Simulation summary

[DFT (r2SCAN)] ZrRuCu (Cmcm, #63): average volume per atom = 16.0 A^3/atom
[DFT-PBEsol] MgAg6Sn (P4/mmm): average volume per atom = 17.5 A^3/atom